vacuum-separated Hf0.5Zr0.5O2 (010) slab containing 6 cation planes and constructed from the non-centrosymmetric orthorhombic structure (space group Pca2_1), clean slab, biaxial strain of -3%, polar axis along c, alternating Hf/Zr layers by HSE06 on r²SCAN+rVV10 geometries (remark: not checked against measurements; it may have no barrier to the lower form; only metastable) → γ_surf (mean of both faces, relative to the equally strained crystal) 1.80 J/m², formation energy from unstrained monoclinic (P21/c) bulk 616.4 meV per cation, size of the vacuum-level shift from one face to the other 0.03 eV
hydroxylated α-Al2O3(0001), with 15.3 bridging OH per nm², Sb atom (in C4H12N2Sb; bonded to 2 N, and to O of the surface) of the adsorbed product of the step O-H* + Sb(NMe2)3 → O-Sb(NMe2)2* + HNMe2, coverage 0.73 per nm² by r²SCAN ΔSCF on r²SCAN+rVV10 geometries (remark: not checked against measurements; the product may have lower forms; less sure, as electrons probably drifted into a level that the hole pulls down) → core-level Sb 3d5/2 binding-energy shift (relative to Sb bonded to 3 N in gaseous Sb(NMe2)3) -0.66 eV, final-state (screening) part of the Sb 3d5/2 shift (relative to Sb bonded to 3 N in gaseous Sb(NMe2)3) -0.74 eV
one Sc atom on free-standing monolayer 1T-ZrS2 with two S vacancies, one in each face and as close as they can be by RPBE on r²SCAN+rVV10 geometries (remark: not checked against measurements; may not be converged; the empty opening is metastable; a trap on the path costs more to leave; the highest hop lies on one face, not in the crossing) → ΔE‡ for passage through the sheet, relative to the landing site 1.17 eV
pristine (111) facet of Al, ordered monolayer of the phosphonic acid C11H23O3P (R-PO(OH)2 → RPO3H* + ½ H2, R = undec-10-enyl), 3.63 × 10¹⁴ molecules/cm², 1 per cell by optB88-vdW on rev-vdW-DF2 geometries (remark: not checked against measurements; noisy by about 0.05 eV) → work function of the bare surface 4.23 eV